Simulation summary

With PBE, we obtain for Li2HCl (P4/mmm) (remark: doubtful: the cell and its end members may not have kept one structure) an enthalpy of mixing ΔH_mix from the Fm-3m end members LiCl and LiH of 125.0 meV per atom.